formula & space group & theory & result \\
\hline
PdInSb & F-43m & r²SCAN+rVV10 & net magnetization 0.00 μ_B/atom \\
NaLuS$_{2}$ & R-3m & an optimally tuned hybrid (PBE-based, with a spin-orbit correction) & calculated band gap indirectness (E$_{dir}$ − E$_{g}$) from the optimally tuned hybrid 1.10 eV \\